DFT results

crystal	symmetry	case	theory	remark	ΔEB(Zr 3d) w.r.t. perfect bulk (initial-state approx., 1 atom, 2.8 Å from defect center) [eV]	ΔEB(Zr 3d) w.r.t. perfect bulk (initial-state approx., 1 atom, 3.2 Å from defect center) [eV]	ΔEB(Zr 3d) w.r.t. perfect bulk (initial-state approx., 1 atom, 3.7 Å from defect center) [eV]	ΔEB(Zr 3d) w.r.t. perfect bulk (initial-state approx., 1 atom, 4.4 Å from defect center) [eV]	ΔEB(Zr 3d) w.r.t. perfect bulk (initial-state approx., 1 atom, 5.3 Å from defect center) [eV]
monoclinic zirconium oxide	P2₁/c	complex of Y substituting for Zr and an O vacancy defect, charge +1, on the O site with 3 Zr at 2.05 to 2.16 Å	DFT (r2SCAN)	such values missed their lab check, which had only other elements	0.11	0.32	0.26	0.06	0.40